Calculated properties

Formula	Case	Method	Remark	Result
gas-phase formation of AlH(CH3O)(CH3) and CH4 from AlH(CH3)2 and CH3OH by protonolysis	-	transition-state theory with Eckart tunneling on PW6B95-D3(BJ)//ωB97X-D3(BJ)	the same calculation in ωB97M-V missed its lab check on rates; overstated, as the saddle lies below the reactants	log10 of the bimolecular rate constant in cm³/(molecule·s) at 100 °C (high-pressure limit) -12.2; log10 of the bimolecular rate constant in cm³/(molecule·s) at 200 °C (high-pressure limit) -12.6; log10 of the bimolecular rate constant in cm³/(molecule·s) at 300 °C (high-pressure limit) -12.8; log10 of the bimolecular rate constant in cm³/(molecule·s) at 400 °C (high-pressure limit) -13.0
amorphous InGaZnO4	In atom (bonded to 6 O; 3.74 Å from the defect) at interstitial H (charge -1; as H on metal; nearest metals Ga at 1.7 Å, Zn at 1.8 Å, Ga at 2.9 Å, Zn at 2.9 Å and Ga at 3.2 Å)	LAK on r2SCAN geometries	such values missed their lab check, which had only other elements; a learned potential made the glass; usually not the lowest form at this charge	¹¹⁵In quadrupole coupling C_Q (eQV_zz/h) 201 MHz
gaseous AsO	name: arsenic monoxide	binary-encounter-Bethe (BEB) theory on Hartree-Fock orbitals with an ωB97M-V threshold	not checked against measurements	total electron-impact ionization cross section at 10 eV 0.186 Å²; total electron-impact ionization cross section at 12 eV 0.465 Å²; total electron-impact ionization cross section at 15 eV 0.998 Å²; total electron-impact ionization cross section at 20 eV 2.03 Å²; total electron-impact ionization cross section at 30 eV 3.49 Å²; total electron-impact ionization cross section at 50 eV 4.59 Å²
wurtzite AlN with Zn on 16.7% of the cation sites and V on 8.33% of the cation sites	stress-free, one quasi-random Al36Zn8V4N48 cell	r2SCAN+rVV10	the gap is narrow, which makes responses unsure	open-circuit longitudinal sound velocity along the c axis 9.67 km s⁻¹
gas-phase dissociative ionization e⁻ + TaF4(OSiMe3) → TaF4 + OSiMe3⁺ (rearranged) + 2 e⁻	-	r2SCAN-D4//ωB97X-D3(BJ)	not checked against measurements	thermochemical reaction threshold ΔE(0 K) 11.51 eV
pristine Cu(111)	reaction Ru(dmbd)(CO)3 → Ru(dmbd)(CO)2* + CO* (Ru(dmbd)(CO)3 = tricarbonyl(2,3-dimethylbutadiene)ruthenium) at a full inhibitor layer of butanethiol (bound by BuSH → C4H9S* + ½ H2; 6.1 per nm²), cell footprint 1.48 nm²	optB88-vdW//r2SCAN+rVV10	not checked against measurements; a surface atom is drawn up, over an unknown barrier; from a constrained structure, not a true saddle	transition-state energy relative to the separated reactants 3.77 eV; transition-state energy relative to the adsorbed state 4.35 eV
2×1-reconstructed Si(001), otherwise H-terminated	reaction SiHCl* → Si* + HCl(g) (elimination from an adsorbed fragment; the group's Cl leaves with one of its own H atoms) bridging the two atoms of one dimer (Si and Si), cell cross-section 2.36 nm² parallel to the surface	HSE06-D3(BJ)//r2SCAN+rVV10 with a CCSD(T) cluster correction	not checked against measurements	pre-desorption reaction energy (to adsorbed products) 2.29 eV
wurtzite gallium nitride	F(N)-Va(Ga) associate, spin-polarized, total moment 1 μB at charge state +2 and 2 μB at charge state +1	DD-r2SCAN	the spin is unsure; may be a broken-symmetry spin state; from an extrapolated curve; such barriers missed their lab check, and real ones can be far lower	classical hole capture barrier at charge +1 from the configuration coordinate diagram 0.01 eV
gas-phase dissociative electron attachment e⁻ + Ru(allyl)I(CO)2 → Ru(allyl)I(CO)⁻ + CO	-	r2SCAN-D4//ωB97X-D3(BJ)	not checked against measurements	thermochemical reaction threshold ΔE(0 K) -0.32 eV
amorphous Ta2O5 film surface with an areal OH density of 4.7/nm²	reaction Ru(EtCp)(dmpd) → Ru(EtCp)* + dmpd* (Ru(EtCp)(dmpd) = (2,4-dimethylpentadienyl)(ethylcyclopentadienyl)ruthenium), lateral cell area 1.27 nm², under 10 Pa of gas	transition-state theory on ωB97M-V//r2SCAN+rVV10	r2SCAN+rVV10 missed its lab check on sticking probabilities; a lower path may exist; one patch of a glass that a learned potential made; the product can fall back, so it assumes a further step that takes 1 s; the slab has a lower form; with estimated vibrations	log10 of the net rate per site in s⁻¹ at 150 °C, for this reaction in the absence of competing ones -30.6; log10 of the net rate per site in s⁻¹ at 250 °C, for this reaction in the absence of competing ones -25.3; log10 of the net rate per site in s⁻¹ at 350 °C, for this reaction in the absence of competing ones -23.4; log10 of the net rate per site in s⁻¹ at 450 °C, for this reaction in the absence of competing ones -22.1
SiOCH, modeled as methylated amorphous SiO2 with 2.8 Si-CH3 and 1.4 OH per nm²	methylsilane adsorbed, cell footprint 1.45 nm²	transition-state theory on r2SCAN+rVV10	not checked against measurements; one patch of a glass that a learned potential made; the slab may have a lower form	Ea(molecular desorption, 250 °C) in the Arrhenius rate law 0.29 eV; log10(ν_des / s⁻¹) for desorption of the intact molecule at 250 °C 15.0; log10 of the rate coefficient for molecular desorption in s⁻¹ at 150 °C 11.5; log10 of the rate coefficient for molecular desorption in s⁻¹ at 250 °C 12.2; log10 of the rate coefficient for molecular desorption in s⁻¹ at 350 °C 12.6; log10 of the rate coefficient for molecular desorption in s⁻¹ at 450 °C 12.9
the aqueous equilibrium [Ge(OH)4] + C3H4O4 ⇌ [Ge(C3H3O4)(OH)3(H2O)]	ligand, in any protonation state: malonate	ωB97M-V/SMD//B3LYP-D4 with 12 explicit outer waters	not checked against measurements, and ωB97M-V/SMD's mean absolute error on binding constants is 1.8 log units	log Keq at 25 °C -0.7; standard reaction free energy ΔG° at 25 °C 4.0 kJ mol⁻¹
polar orthorhombic ZrO2 (space group 29) with cation-site Sr at 3.12% and compensating O vacancies on 1.56% of the O sublattice	epitaxially strained to the (111) plane of the polar phase at +1% biaxial strain, in its own lowest-energy orientation, single Zr31SrO63 SQS	r2SCAN+rVV10	-	effective coordination number of strontium 6.3; average first-shell bond length of Sr 2.450 Å; effective coordination number of zirconium 6.6; average first-shell bond length of Zr 2.148 Å; effective coordination number of oxygen 3.3; average first-shell bond length of O 2.149 Å
4H-silicon carbide	Nb(C) defect, 4H phase, k site of the C sublattice, net charge +1, with off-center relaxation of Nb	PBEsol	from a small supercell, whose images affect the defect strongly	smallest eigenvalue of the on-site force-constant matrix of Nb 18.2 eV/Å²; intermediate principal value of the onsite force-constant tensor Φii of the niobium atom 28.1 eV/Å²; on-site force constant of Nb along the stiffest direction 36.6 eV/Å²
α-V3S	DFT-r2SCAN optimised crystal structure	PBEsol	-	average carrier speed at the Fermi level 1.51 ×10⁵ m/s
HCHO adsorbed on the Si-terminated HfSi(210) surface (b < c < a)	-	RPBE//rev-vdW-DF2	the same calculation in rev-vdW-DF2 missed its lab check	chemisorption or physisorption energy (negative if bound) -1.20 eV; formation energy relative to CH4(g), H2O(g) and H2(g) 1.17 eV
isolated neutral Cs–Au atom pair	state: lowest found, energy reference: free atoms	scalar-relativistic CCSD(T)	not checked against measurements	interaction energy ΔE_int at 1.1 Å 229.8 eV; interaction energy ΔE_int at 1.2 Å 147.3 eV; interaction energy ΔE_int at 1.3 Å 95.38 eV; interaction energy ΔE_int at 1.4 Å 62.20 eV; interaction energy ΔE_int at 1.5 Å 40.64 eV; interaction energy ΔE_int at 1.6 Å 26.43 eV
gaseous SF6	name: sulfur hexafluoride	ωB97M-V without VV10//ωB97X-D3(BJ)	not checked against measurements	mean electronic polarisability at zero frequency 4.56 Å^3
wurtzite AlN with B on 4.17% of the cation sites	(0001) film at -1% biaxial strain, one quasi-random Al46B2N48 cell, uniform polarization reversal through the layered hexagonal structure	r2SCAN	-	Ps = ΔP/2 along the c axis 141.6 μC/cm²
gaseous LaCl3(SMe2)⁺	doublet, cation of: trichloro(dimethyl sulfide)lanthanum	ωB97X-D3(BJ)	-	minimum La–Cl distance between central atom and ligand 2.561 Å; longest La(center)–Cl(ligand) distance 2.672 Å; La–S distance 3.156 Å; minimum Cl-La-Cl angle 102 degrees; largest angle subtended at La by two Cl atoms 114 degrees; min ∠Cl-La-S 55 degrees
gaseous CrO2HEt	name: ethylhydridodioxochromium	ωB97M-V without VV10//ωB97X-D3(BJ)	not checked against measurements	mean electronic polarisability at zero frequency 9.76 Å^3
amorphous HfO2 with 6.7 OH per nm²	reaction HfCl4 → HfCl3* + Cl* at a full inhibitor layer of trimethoxy(propyl)silane (bound by Si(nPr)(OMe)3 + H* → SiC5H13O2* + CH4O; 2.5 per nm²), less one molecule per cell,, 1.19 nm² cell, gas at 10 Pa	transition-state theory on optB88-vdW//r2SCAN+rVV10	not checked against measurements; from a constrained structure, not a true saddle; one patch of a glass that a learned potential made; the product can fall back, so it assumes a further step that takes 1 s; with estimated vibrations	log10 of the net rate per site in s⁻¹ at 150 °C, for this reaction in the absence of competing ones -6.1; log10 of the net rate per site in s⁻¹ at 250 °C, for this reaction in the absence of competing ones -4.8; log10 of the net rate per site in s⁻¹ at 350 °C, for this reaction in the absence of competing ones -4.0
Ta-on-Nb substitutional defect at the 180° ferroelectric domain wall parallel to (11-20) in R3c LiNbO3	Y-type domain wall, defect charge 0, position (0.5, 0.5, 0.5) referred to the paraelectric parent's rhombohedral cell, one defect per 82 Å² in the wall plane	HSE06 on r2SCAN+rVV10 geometries	not checked against measurements	migration barrier for the domain-wall step through the defect, easier direction 0.169 eV; barrier to the wall stepping through the defect in the less favorable direction 0.171 eV; overall migration barrier of the domain wall past the defect in the easier direction 0.270 eV; overall energy barrier for the domain wall to pass the defect, harder direction 0.270 eV; activation energy for motion of an equal area of pristine domain wall 0.219 eV
Ru monomer at a triangular-microfacet B step of Ru(0001) with every third edge atom replaced by Sn	-	PBEsol	the same calculation in r2SCAN+rVV10 missed its lab check on barriers; functionals disagree on its spin; the added element's arrangement is assumed	diffusion barrier for hops on the terrace above the step 0.914 eV; diffusion barrier for hopping along the lower step edge 1.179 eV; barrier for adatom descent by rolling over the step edge, from the upper-edge site 0.875 eV; Ehrlich-Schwoebel (ES) barrier, hopping mechanism, as descent saddle minus terrace saddle 0.395 eV; exchange barrier for interlayer transport down the step, measured from the upper-edge site 0.281 eV; ESB for descent by exchange (descent transition state relative to terrace transition state) -0.198 eV
clean AlN(0001)-2×2 with Al adatoms	reaction GaCl(g) → GaCl* (adsorption of a growth species), 1.00 nm² cell	HSE06-D3(BJ)//r2SCAN+rVV10	not checked against measurements; includes a rearrangement of the surface	energy of the adsorbed system relative to the separated surface and adsorbate -2.62 eV
zinc-blende Si0.5Ge0.5	F(i) defect, an ordered alloy, charge 0, spin 1/2, about Cs symmetry, nucleus: Si with 4 Ge at 2.40 to 2.41 Å, 5.99 Å from the atom with the most spin, mean of 6 alike	HSE06	this charge is never the stable one; the isotropic part lacks core polarization	isotropic ²⁹Si hyperfine parameter A_iso -11.0 MHz; axial spin-dipolar term b of the ²⁹Si A-tensor (A∥ = a_iso + 2b) -0.53 MHz
an isolated pair of neutral Tc and W atoms	lowest electronic state found, classical scattering by the repulsive part of the potential, by centre-of-mass energy	scalar-relativistic r2SCAN	not checked against measurements	momentum-transfer cross section at 100 eV 4.63 Å²; momentum-transfer cross section at 300 eV 3.19 Å²; momentum-transfer cross section at 1000 eV 1.92 Å²; momentum-transfer cross section at 3000 eV 1.08 Å²
yttrium-doped GaN, hexagonal BN-like polymorph with planarity enforced, 50% cation-site doping	fully relaxed Ga24Y24N48 supercell, one special quasi-random structure	LDA	not checked against measurements	energy above the wurtzite phase 127.2 meV per formula unit
self-trapped-hole peroxide state (q = +2) in a-In-Ga-Zn-O with In:Ga:Zn = 3:2:1	on atoms within a few Å of an O site at the top of the valence band, originally bonded to Ga at 2.01 Å, In at 2.12 Å, In at 2.12 Å, Zn at 2.15 Å, Fermi level at the conduction band minimum, against the perfect film	HISS	a learned potential made the glass; not checked against measurements, and a related check on crystals missed; one site in one model	E_f (q = +2) 4.34 eV
amorphous In-Ga-Zn oxide (In:Ga:Zn = 1:3:6)	Ga atom (neighbours O at 1.79, 1.84 and 1.87 Å; nearest metal Ga at 2.62 Å; 2.55 Å from the defect) with the most spin in its sphere at an O vacancy (charge +1; the missing O was bonded to 1 Ga and 3 Zn; nearest metals Zn at 2.1 Å, Zn at 2.2 Å, Zn at 2.5 Å, Ga at 2.5 Å and Ga at 3.1 Å)	r2SCAN	not checked against measurements; a learned potential made the glass; this method's Ga and In couplings were 30 to 70% too small in two measured radicals; the isotropic part lacks core polarization; this form is never the stable one in HSE06	A_iso(⁶⁹Ga) 984 MHz; smallest-magnitude principal value of the ⁶⁹Ga hyperfine tensor 910 MHz; ⁶⁹Ga hyperfine coupling Ayy (intermediate-magnitude principal value) 917 MHz; largest-magnitude ⁶⁹Ga A-tensor principal component 1125 MHz
bare W(110)	MoOF4 adsorbed on a full inhibitor layer of acetic acid (bound by AcOH → C2H3O2* + ½ H2; 7.4 per nm²), less one molecule per cell,, 1.48 nm² cell	r2SCAN+rVV10	the inhibitors move aside, over an unknown barrier	closest approach of the molecule's Mo to any inhibitor O atom 2.12 Å; shortest distance from the molecule's O to the surface's W 2.02 Å; vertical distance of the precursor's Mo above the undisturbed layer's highest heavy atom -1.2 Å; Bader net charge of the adsorbate -1.47 e
perovskite SrTiO3 with 4 Sr replaced by Ba in a supercell of 8 formula units	one quasi-random cell, (001) film at 0% biaxial strain, space group Cc, pseudocubic axes a ≤ b, single domain at 0 K and fixed strain	LDA	the same calculation in r2SCAN+rVV10 missed its lab check; for one orientation of the dopants; seems to include a switch that may be irreversible; the cell is polar, so this may be a frozen ferroelectric's response; r2SCAN+rVV10 missed a lab check of how strain shifts anatase's soft mode; omits the quantum motion that keeps real SrTiO3 non-polar	field-induced polarization perpendicular to the film at 1 MV/cm, for the softer field polarity 35.11 μC/cm²; energy stored per unit volume at a through-thickness field of 1 MV/cm of the softer polarity 3.49 J/cm³